| Formula | Symmetry | Case | Functional | Remark | Result | expt. |
|---|---|---|---|---|---|---|
| Zr2CAl MAX phase | No. 194 | - | MACE-MPA-0 (machine-learned potential) | - | cell volume per atom 17.3 Å³/atom | - |
| Ni3Pt2Mn | No. 123 | - | WC | - | magnetic moment 1.00 μB/atom | - |
| Cs2AgTaS4 | No. 70 | - | AM05 | doubtful | CBM effective mass 2.81 m0 | - |
| TaNb3C4 | No. 25 | - | DFT-PBE | - | computed VBM–CBM gap 0.00 eV | - |
| Li8S3O | No. 221 | +1.5% biaxial strain in the (001) plane | DFT-PBE | - | CBM effective mass 0.47 m0 | - |
| CuSbOS | No. 160 | at 2 GPa | DFT-PBE | - | ε_s 22.4 | - |
| α-cesium lead iodide | No. 221 | - | r²SCAN+D3(BJ) | - | orientationally averaged effective hole mass (harmonic average) 0.145 m0 | - |
| YAP (yttrium orthoaluminate) | - | - | LAK | doubtful: it includes the strain energy of another functional's geometry | energy per atom referenced to the Pm-3m structure -114.0 meV per atom | - |
| In3AlP3Sb | Amm2 | on the lattice of Ga3AlP3Sb | DFT-PBE | - | elastic-constant Debye temperature T_D 198.7 K | - |
| SrHfO3 | R3m | at 10 GPa | DFT-PBEsol | - | a 5.707 Å; cell parameter along the c axis 6.989 Å; mass density 7.938 g/cm³; (V − V_0)/V_0 -5.242 % | SrHfO3 (orthorhombic perovskite, Pnma) at ambient pressure: density = 7.6 g/cm³ |
| D023 hafnium trialuminide | - | +1% uniaxial strain along [001] | PET-OMat-S (machine-learned potential) | - | cell volume per atom 17.2 Å³/atom | - |
| cristobalite-type germanium dioxide | No. 92 | - | SCAN | - | computed VBM–CBM gap 3.97 eV | GeO2 (rutile, P42/mnm): band gap = 4.68 eV |
| W3Ge2Si4 | No. 42 | - | MACE-MPA-0 (machine-learned potential) | - | cell volume per atom 14.1 Å³/atom | - |
| Ni2PAs | No. 187 | +2% biaxial strain in the (0001) plane | DFT-PBEsol | without LO-TO splitting | maximum zone-center phonon frequency (no LO-TO splitting) 331 cm^-1 | - |
| bismuth | No. 229 | - | DFT (r2SCAN) | - | mean density of states in a window of roughly ±0.2 eV centred on E_F 0.638 states/eV per atom; average band velocity magnitude at E_F 13.94 10⁵ m/s | - |
| ScLaLuAlO6 | No. 146 | - | SevenNet-l3i5 (machine-learned potential) | - | cell volume per atom 12.1 Å³/atom | - |